beryllium silver chloride (BeAg2Cl4) in #121 by M06-SX (remark: doubtful: it relaxed to a cell whose proportions differ from the given one's by over 8%) -> V/N 25.0 Å³/atom
SrZrO3 in C2/c, (001) surface, 8.3 Å film by SevenNet-0 (machine-learned potential) -> surface energy σ 0.81 J/m²